* InGaZnO4 in P2/m, substitutional Hg on the Ga site, Ga and Zn ordered in rows, charge -1, atom: Ga with 5 O at 1.88 to 1.97 Å, 3.2 Å from the defect: r2SCAN meta-GGA ground-state q_Bader(Ga) 1.93 e, Ga Bader charge variation ΔQ with respect to the perfect lattice 0.00 e
* wurtzite GaN in P63mc, vacancy of N next to interstitial H, charge 0: r2SCAN meta-GGA (remark: the vacancy's electrons may be shared out unevenly) Bader atomic charge at a single Ga site (distance to defect centre: 3.2 Å) 1.62 e, avg. Bader charge (2 N sites, 3.3 Å from defect center) -1.60 e, avg. Bader charge (2 N sites, 3.7 Å from defect center) -1.61 e, Bader atomic charge at a single N site (distance to defect centre: 3.9 Å) -1.61 e, Bader atomic charge at a single Ga site (distance to defect centre: 5.5 Å) 1.62 e
* beta-Ga2O3 in C2/m, O-site vacancy, net charge 0, at the O lattice position having 3 Ga atoms 1.84 to 1.94 Å away: r2SCAN meta-GGA (remark: the vacancy's electrons may be shared out unevenly) Bader atomic charge at a single Ga site (distance to defect centre: 3.4 Å) 1.91 e
* zinc-blende GaAs in F-43m, substitutional Ti on the Ga site, charge +1, atom: Ga with 4 As at 2.45 to 2.49 Å, 4.0 Å from the defect: r2SCAN meta-GGA ground-state q_Bader(Ga) 0.67 e, Ga Bader charge variation ΔQ with respect to the perfect lattice 0.00 e
* zinc-blende GaP, interstitial Ga, charge +1, atom: Ga with 4 Ga at 2.57 Å and 6 P at 2.75 to 2.76 Å, part of the defect: r2SCAN meta-GGA ground-state q_Bader(Ga) 0.40 e, Ga Bader charge variation ΔQ with respect to the perfect lattice -0.40 e